DFT results

With DFT (PBEsol), we obtain for W replacing Si at the (101) twin boundary in NiSi with the MnP structure (1 solute atom per 1.01 nm²) (remark: not checked against measurements) a segregation energy at the most stable site, relative to a substitutional site in bulk NiSi (negative = favorable segregation) of -1.28 eV.